First-principles data

Compound, System, Functional, Remark, "N-H bond length, charge state +2 [Å]", "ν̃_harm(N-H), charge state +2 [cm^-1]", "Anharmonic nitrogen-hydrogen stretching wavenumber, charge +2 [cm^-1]", "Harmonic N–D stretching frequency, charge state +2 [cm^-1]", "Anharmonic N-D stretching frequency, charge state +2 [cm^-1]"
C on Ga's site with added H near the interface of Si3N4 on the polar faces of GaN, "0.5 Å into the GaN from interface 1, the Ga face, (0001), of GaN against Si3N4", r2SCAN, one site in one model; this method missed its lab check, 1.010, 3555, 3399, 2598, 2514